Computed values

With TM, we obtain for a (100) slab of tetragonal Mg4RhNi (I422, no. 97) (6.2-Å-thick slab) (remark: doubtful: it includes the strain energy of another functional's geometry) a surface formation energy of 1.64 J/m^2.
With GGA-PBEsol, we obtain for the (11-20) surface of CdZn3Se3Te (P3m1) (6.2 Å film) a surface formation energy of 0.26 J/m^2.
With r2SCAN+D3(BJ), we obtain for a (100) slab of tetragonal ZrIn2Al (I4/mmm, no. 139) (8.2-Å-thick slab) a surface formation energy of 1.64 J/m^2.
Calculations on a (001) slab of monoclinic Cr2ZrS4 (C2/m, no. 12) (16.2-Å-thick slab) with PET-OMat-S (machine-learned potential) yield a surface formation energy of 0.24 J/m^2.
Calculations on the (110) surface of TiIrPdCu (F-43m) (4.3 Å film) with HSE (remark: doubtful: it includes the strain energy of another functional's geometry) yield a surface formation energy of 1.96 J/m^2.
Calculations on a (110) slab of tetragonal FePt2 (I4/mmm, no. 139) (9.6-Å-thick slab) with r²SCAN yield a surface formation energy of 2.24 J/m^2.
With GGA-PBEsol, we obtain for the (11-20) surface of Ge4C (R-3m) (7.4 Å film) a surface formation energy of 0.75 J/m^2.
Calculations on a (10-10) slab of trigonal CdZn2Se3 (P31m, no. 157) (18.4-Å-thick slab) with r2SCAN+D3(BJ)-ATM yield a surface formation energy of 0.44 J/m^2.